First-principles data

lonsdaleite (C) (P63/mmc), (0001) surface, 8.3 Å film, hydrogen-capped
functional: DFT (LDA)
CBM depth below vacuum: 1.02 eV

rock-salt magnesium selenide(0 0 1) surface (No. 225), 13.6-Å-thick slab
functional: SCAN
CBM depth below vacuum: 3.13 eV